Computed values

Co on Ge's site in diamond-cubic Ge [Fd-3m] (at the measured lattice, charge 0, spin 1/2, about C3v symmetry, nucleus: Ge with 4 Ge at 2.44 to 2.46 Å, 3.99 Å from the atom with the most spin, mean of 3 alike) was studied in PBEsol on HSE06 geometries (remark: another electronic state than HSE06's; may be spin-contaminated; the isotropic part lacks core polarization), where its isotropic hyperfine coupling A$_{iso}$ of the ⁷³Ge nucleus equals -7.42 MHz and its ⁷³Ge dipolar hyperfine constant T (A∥ = a$_{iso}$ + 2T) equals -0.24 MHz.

Within PBEsol on HSE06 geometries, a Fe$_\text{Si}$ center in zinc-blende Si$_{0.5}$Ge$_{0.5}$ (an ordered alloy, charge -1, spin 5/2, about Td symmetry, nucleus: Ge with 3 Si at 2.39 Å and 1 Fe at 2.43 Å, 2.43 Å from the atom with the most spin, mean of 4 alike) (remark: the ground state is unsure; the isotropic part lacks core polarization) is found to have an isotropic hyperfine coupling A$_{iso}$ of the ⁷³Ge nucleus of -4.05 MHz and a ⁷³Ge dipolar hyperfine constant T (A∥ = a$_{iso}$ + 2T) of -0.98 MHz.

Within PBEsol on HSE06 geometries, a Sc$_\text{Ge}$ center in argutite (GeO$_2$) (charge 0, spin 1/2, about Cs symmetry, nucleus: Ge with 6 O at 1.83 to 1.97 Å, 1.97 Å from the atom with the most spin) (remark: the isotropic part lacks core polarization) is found to have an isotropic hyperfine coupling A$_{iso}$ of the ⁷³Ge nucleus of 5.14 MHz and a ⁷³Ge dipolar hyperfine constant T (A∥ = a$_{iso}$ + 2T) of 0.08 MHz.